## underdense amorphous InGaZnO4 of density 4.75 g/cm³, O atom (bonded to 2 In and 1 Ga; to 2 In, 1 Ga and 1 Zn without the defect; 2.31 Å from the defect) at an O vacancy (charge +2; the missing O was bonded to 2 In and 1 Ga; nearest metals In at 2.1 Å, In at 2.3 Å, Ga at 2.7 Å, Ga at 3.3 Å and Ga at 3.9 Å)
r2SCAN results
remark: not checked against measurements; a learned potential made the glass; without the cell's charged background, about 0.2 eV higher per unit of positive charge; with the core hole its sign may differ
initial-state contribution to the O 1s binding energy shift from the average over O atoms in the defect-free film: 0.23 eV
initial-state contribution to the O 1s binding energy shift, referenced to the same atom with no defect present: 0.11 eV

## amorphous In-Ga-Zn oxide (In:Ga:Zn = 2:2:1), O atom (bonded to 2 In, 1 Ga and 1 Zn; 2.79 Å from the defect) at interstitial H (charge -1; as H on metal; nearest metals Ga at 1.6 Å, In at 2.5 Å, Zn at 3.3 Å, Zn at 3.3 Å and In at 3.3 Å)
r2SCAN results
remark: not checked against measurements; a learned potential made the glass; usually not the lowest form at this charge; without the cell's charged background, about 0.2 eV higher per unit of positive charge; with the core hole its sign may differ
initial-state contribution to the O 1s binding energy shift from the average over O atoms in the defect-free film: -0.02 eV
initial-state contribution to the O 1s binding energy shift, referenced to the same atom with no defect present: -0.10 eV

## In-Ga-Zn oxide (amorphous, 4:2:3 metal atomic ratio), O atom (bonded to 2 In and 1 Zn; 3.50 Å from the defect) at interstitial H (charge -1; as H on metal; nearest metals In at 1.7 Å, In at 2.4 Å, In at 3.1 Å, Zn at 3.3 Å and Zn at 3.6 Å)
r2SCAN results
remark: not checked against measurements; a learned potential made the glass; usually not the lowest form at this charge; without the cell's charged background, about 0.2 eV higher per unit of positive charge; with the core hole its sign may differ
initial-state contribution to the O 1s binding energy shift from the average over O atoms in the defect-free film: -0.11 eV
initial-state contribution to the O 1s binding energy shift, referenced to the same atom with no defect present: -0.06 eV

## In-Ga-Zn oxide (amorphous, 2:1:1 metal atomic ratio), O atom (bonded to 3 In and 1 Ga; 2.45 Å from the defect) at an O vacancy (charge 0; the missing O was bonded to 3 In; nearest metals In at 1.7 Å, In at 1.9 Å, In at 2.3 Å, In at 3.1 Å and Ga at 3.3 Å)
r2SCAN results
remark: not checked against measurements; a learned potential made the glass; with the core hole its sign may differ
initial-state contribution to the O 1s binding energy shift from the average over O atoms in the defect-free film: -0.10 eV
initial-state contribution to the O 1s binding energy shift, referenced to the same atom with no defect present: 0.20 eV

## amorphous In-Ga oxide (In:Ga = 2:1), O atom (bonded to 2 In and 1 Ga; to 2 In and 2 Ga without the defect; 2.08 Å from the defect) at an O vacancy holding one H (charge -1; as H on metal; the missing O was bonded to 2 In and 1 Ga; nearest metals In at 1.4 Å, In at 1.9 Å, Ga at 2.2 Å, In at 3.4 Å and In at 3.4 Å)
r2SCAN results
remark: not checked against measurements; a learned potential made the glass; metals trap two of the electrons, and in HSE06 such forms are almost never as stable as charge +1; without the cell's charged background, about 0.2 eV higher per unit of positive charge; with the core hole its sign may differ
initial-state contribution to the O 1s binding energy shift from the average over O atoms in the defect-free film: -0.61 eV
initial-state contribution to the O 1s binding energy shift, referenced to the same atom with no defect present: -0.10 eV

## In-Ga-Zn oxide (amorphous, 3:1:2 metal atomic ratio), O atom (bonded to 4 In; 3.14 Å from the defect) at an O vacancy holding two H (charge +2; as one H on metal and a hydroxyl; the missing O was bonded to 2 In, 1 Ga and 1 Zn; nearest metals In at 2.0 Å, In at 2.2 Å, Ga at 2.2 Å, Zn at 2.9 Å and Ga at 3.4 Å)
r2SCAN results
remark: not checked against measurements; a learned potential made the glass; without the cell's charged background, about 0.2 eV higher per unit of positive charge; with the core hole its sign may differ
initial-state contribution to the O 1s binding energy shift from the average over O atoms in the defect-free film: 0.18 eV
initial-state contribution to the O 1s binding energy shift, referenced to the same atom with no defect present: 0.08 eV

## In-Ga-Zn oxide (amorphous, 3:1:1 metal atomic ratio), O atom (bonded to 1 In, 1 Ga and 1 Zn; 3.30 Å from the defect) at interstitial H (charge +1; as a hydroxyl; nearest metals Ga at 2.4 Å, Zn at 2.7 Å, Zn at 2.8 Å, Zn at 2.9 Å and Ga at 3.0 Å)
r2SCAN results
remark: not checked against measurements; a learned potential made the glass; without the cell's charged background, about 0.2 eV higher per unit of positive charge; with the core hole its sign may differ
initial-state contribution to the O 1s binding energy shift from the average over O atoms in the defect-free film: 0.18 eV
initial-state contribution to the O 1s binding energy shift, referenced to the same atom with no defect present: 0.20 eV

## In-Ga-Zn oxide (amorphous, 1:3:2 metal atomic ratio), O atom (bonded to 1 In, 1 Ga and 2 Zn; 2.86 Å from the defect) at interstitial H (charge -1; as H on metal; nearest metals In at 1.8 Å, Ga at 2.7 Å, Ga at 2.7 Å, Zn at 2.8 Å and Zn at 2.9 Å)
r2SCAN results
remark: not checked against measurements; a learned potential made the glass; usually not the lowest form at this charge; without the cell's charged background, about 0.2 eV higher per unit of positive charge; with the core hole its sign may differ
initial-state contribution to the O 1s binding energy shift from the average over O atoms in the defect-free film: 0.60 eV
initial-state contribution to the O 1s binding energy shift, referenced to the same atom with no defect present: 0.00 eV

## amorphous In-Ga-Zn oxide (In:Ga:Zn = 4:1:1), O atom (bonded to 3 In; to 3 In and 1 Ga without the defect; 2.80 Å from the defect) at an O vacancy (charge 0; the missing O was bonded to 1 In and 2 Ga; nearest metals Ga at 1.4 Å, In at 1.9 Å, Ga at 2.0 Å, In at 3.5 Å and In at 3.6 Å)
r2SCAN results
remark: not checked against measurements; a learned potential made the glass; with the core hole its sign may differ
initial-state contribution to the O 1s binding energy shift from the average over O atoms in the defect-free film: -0.54 eV
initial-state contribution to the O 1s binding energy shift, referenced to the same atom with no defect present: -0.29 eV

## Ga2O3 (amorphous), O atom (bonded to 3 Ga; 2.65 Å from the defect) at interstitial H (charge -1; as H on metal; nearest metals Ga at 1.6 Å, Ga at 2.5 Å, Ga at 2.6 Å, Ga at 2.8 Å and Ga at 3.7 Å)
r2SCAN results
remark: not checked against measurements; a learned potential made the glass; usually not the lowest form at this charge; includes a lasting rearrangement of the glass; without the cell's charged background, about 0.2 eV higher per unit of positive charge; with the core hole its sign may differ
initial-state contribution to the O 1s binding energy shift from the average over O atoms in the defect-free film: 0.22 eV
initial-state contribution to the O 1s binding energy shift, referenced to the same atom with no defect present: -0.51 eV

## amorphous In-Ga-Zn oxide (In:Ga:Zn = 2:1:2), O atom (bonded to 1 In and 2 Ga; 3.67 Å from the defect) at interstitial H (charge +1; as a hydroxyl; nearest metals In at 2.5 Å, Ga at 2.7 Å, In at 2.7 Å, In at 2.9 Å and Ga at 2.9 Å)
r2SCAN results
remark: not checked against measurements; a learned potential made the glass; without the cell's charged background, about 0.2 eV higher per unit of positive charge; with the core hole its sign may differ
initial-state contribution to the O 1s binding energy shift from the average over O atoms in the defect-free film: -0.38 eV
initial-state contribution to the O 1s binding energy shift, referenced to the same atom with no defect present: 0.11 eV

## In-Ga-Zn oxide (amorphous, 2:3:1 metal atomic ratio), O atom (bonded to 1 In and 2 Ga; 3.30 Å from the defect) at an O vacancy holding one H (charge -1; as H on metal; the missing O was bonded to 1 In and 2 Ga; nearest metals Ga at 1.6 Å, Ga at 2.2 Å, In at 2.5 Å, Ga at 2.7 Å and Ga at 3.5 Å)
r2SCAN results
remark: not checked against measurements; a learned potential made the glass; it may ionize in a larger cell; metals trap two of the electrons, and in HSE06 such forms are almost never as stable as charge +1; without the cell's charged background, about 0.2 eV higher per unit of positive charge; with the core hole its sign may differ
initial-state contribution to the O 1s binding energy shift from the average over O atoms in the defect-free film: -0.24 eV
initial-state contribution to the O 1s binding energy shift, referenced to the same atom with no defect present: -0.31 eV

## In-Ga-Zn oxide (amorphous, 10:1:1 metal atomic ratio), O atom (bonded to 4 In; 3.61 Å from the defect) at an O vacancy holding one H (charge -1; as H on metal; the missing O was bonded to 4 In; nearest metals In at 1.7 Å, In at 1.9 Å, In at 2.2 Å, In at 3.1 Å and In at 3.7 Å)
r2SCAN results
remark: not checked against measurements; a learned potential made the glass; it may ionize in a larger cell; metals trap two of the electrons, and in HSE06 such forms are almost never as stable as charge +1; without the cell's charged background, about 0.2 eV higher per unit of positive charge; with the core hole its sign may differ
initial-state contribution to the O 1s binding energy shift from the average over O atoms in the defect-free film: 0.02 eV
initial-state contribution to the O 1s binding energy shift, referenced to the same atom with no defect present: -0.11 eV

## amorphous indium gallium oxide with an atomic In:Ga ratio of 1:1, O atom (bonded to 1 In and 2 Ga; 3.54 Å from the defect) at an O vacancy (charge 0; the missing O was bonded to 1 In and 2 Ga; nearest metals Ga at 1.6 Å, In at 2.2 Å, Ga at 3.1 Å, Ga at 3.7 Å and In at 3.8 Å)
r2SCAN results
remark: not checked against measurements; a learned potential made the glass; with the core hole its sign may differ
initial-state contribution to the O 1s binding energy shift from the average over O atoms in the defect-free film: 0.09 eV
initial-state contribution to the O 1s binding energy shift, referenced to the same atom with no defect present: 0.05 eV

## In-Ga-Zn oxide (amorphous, 1:3:6 metal atomic ratio), O atom (bonded to 1 In, 1 Ga and 1 Zn; 3.07 Å from the defect) at an O vacancy holding one H (charge -1; as H on metal; the missing O was bonded to 1 In, 1 Ga and 2 Zn; nearest metals Ga at 1.9 Å, Zn at 2.0 Å, Zn at 2.3 Å, In at 2.9 Å and Zn at 3.5 Å)
r2SCAN results
remark: not checked against measurements; a learned potential made the glass; it may ionize in a larger cell; metals trap two of the electrons, and in HSE06 such forms are almost never as stable as charge +1; without the cell's charged background, about 0.2 eV higher per unit of positive charge; with the core hole its sign may differ
initial-state contribution to the O 1s binding energy shift from the average over O atoms in the defect-free film: 0.12 eV
initial-state contribution to the O 1s binding energy shift, referenced to the same atom with no defect present: 0.13 eV

## amorphous In-Ga-Zn oxide (In:Ga:Zn = 1:2:1), O atom (neighbours Ga at 1.79 Å (which has 4 O), In at 2.08 Å (5 O), In at 2.31 Å (6 O); 2.77 Å from the defect) at an O vacancy holding one H (charge -1; as H on metal; the missing O was bonded to 1 In and 2 Ga; nearest metals Ga at 1.9 Å, In at 2.5 Å, Ga at 2.7 Å, In at 3.0 Å and In at 3.6 Å)
r2SCAN results
remark: not checked against measurements; a learned potential made the glass; metals trap two of the electrons, and in HSE06 such forms are almost never as stable as charge +1; includes a lasting rearrangement of the glass; without the cell's charged background, about 0.2 eV higher per unit of positive charge; with the core hole its sign may differ
initial-state contribution to the O 1s binding energy shift from the average over O atoms in the defect-free film: 0.08 eV
initial-state contribution to the O 1s binding energy shift, referenced to the same atom with no defect present: 0.34 eV

## amorphous indium zinc oxide with an atomic In:Zn ratio of 2:1, O atom (bonded to 2 In and 1 Zn; 1.73 Å from the defect) at interstitial H (charge +1; as a hydroxyl; nearest metals Zn at 2.4 Å, In at 2.7 Å, In at 2.7 Å, Zn at 2.8 Å and In at 2.9 Å)
r2SCAN results
remark: not checked against measurements; a learned potential made the glass; includes a lasting rearrangement of the glass; without the cell's charged background, about 0.2 eV higher per unit of positive charge; with the core hole its sign may differ
initial-state contribution to the O 1s binding energy shift from the average over O atoms in the defect-free film: -0.17 eV
initial-state contribution to the O 1s binding energy shift, referenced to the same atom with no defect present: 0.18 eV

## amorphous In-Ga-Zn oxide (In:Ga:Zn = 1:4:1), O atom (bonded to 2 In and 1 Ga; 3.02 Å from the defect) at interstitial H (charge -1; as H on metal; nearest metals In at 1.9 Å, In at 2.0 Å, Zn at 2.8 Å, In at 2.9 Å and Ga at 3.2 Å)
r2SCAN results
remark: not checked against measurements; a learned potential made the glass; usually not the lowest form at this charge; without the cell's charged background, about 0.2 eV higher per unit of positive charge; with the core hole its sign may differ
initial-state contribution to the O 1s binding energy shift from the average over O atoms in the defect-free film: -0.54 eV
initial-state contribution to the O 1s binding energy shift, referenced to the same atom with no defect present: -0.01 eV

## In-Ga-Zn oxide (amorphous, 1:1:2 metal atomic ratio), O atom (bonded to 2 In and 1 Ga; 3.79 Å from the defect) at interstitial H (charge -1; as a hydroxyl; nearest metals Zn at 2.4 Å, Zn at 2.4 Å, Zn at 2.5 Å, Ga at 2.8 Å and In at 3.0 Å)
r2SCAN results
remark: not checked against measurements; a learned potential made the glass; it may ionize in a larger cell; metals trap two of the electrons, and in HSE06 such forms are almost never as stable as charge +1; without the cell's charged background, about 0.2 eV higher per unit of positive charge; with the core hole its sign may differ
initial-state contribution to the O 1s binding energy shift from the average over O atoms in the defect-free film: 0.21 eV
initial-state contribution to the O 1s binding energy shift, referenced to the same atom with no defect present: 0.03 eV

## amorphous indium gallium oxide with an atomic In:Ga ratio of 3:1, O atom (bonded to 4 In; 3.20 Å from the defect) at an O vacancy holding one H (charge +1; as H on metal; the missing O was bonded to 3 In and 1 Ga; nearest metals In at 2.1 Å, In at 2.4 Å, In at 2.5 Å, Ga at 3.2 Å and Ga at 3.4 Å)
r2SCAN results
remark: not checked against measurements; a learned potential made the glass; includes a lasting rearrangement of the glass; without the cell's charged background, about 0.2 eV higher per unit of positive charge; with the core hole its sign may differ
initial-state contribution to the O 1s binding energy shift from the average over O atoms in the defect-free film: -0.13 eV
initial-state contribution to the O 1s binding energy shift, referenced to the same atom with no defect present: 0.07 eV

## In-Ga-Zn oxide (amorphous, 2:1:3 metal atomic ratio), O atom (bonded to 1 In, 1 Ga and 2 Zn; 3.10 Å from the defect) at interstitial H (charge -1; as H on metal; nearest metals Zn at 1.6 Å, Zn at 1.9 Å, Zn at 2.1 Å, Zn at 2.3 Å and Zn at 3.0 Å)
r2SCAN results
remark: not checked against measurements; a learned potential made the glass; usually not the lowest form at this charge; without the cell's charged background, about 0.2 eV higher per unit of positive charge; with the core hole its sign may differ
initial-state contribution to the O 1s binding energy shift from the average over O atoms in the defect-free film: -0.09 eV
initial-state contribution to the O 1s binding energy shift, referenced to the same atom with no defect present: -0.03 eV

## amorphous gallium zinc oxide with an atomic Ga:Zn ratio of 5:1, O atom (bonded to 3 Ga; 3.08 Å from the defect) at an O vacancy holding one H (charge -1; as H on metal; the missing O was bonded to 2 Ga and 2 Zn; nearest metals Ga at 1.4 Å, Ga at 1.7 Å, Ga at 2.1 Å, Ga at 3.0 Å and Ga at 3.6 Å)
r2SCAN results
remark: not checked against measurements; a learned potential made the glass; metals trap two of the electrons, and in HSE06 such forms are almost never as stable as charge +1; without the cell's charged background, about 0.2 eV higher per unit of positive charge; with the core hole its sign may differ
initial-state contribution to the O 1s binding energy shift from the average over O atoms in the defect-free film: -0.01 eV
initial-state contribution to the O 1s binding energy shift, referenced to the same atom with no defect present: -0.40 eV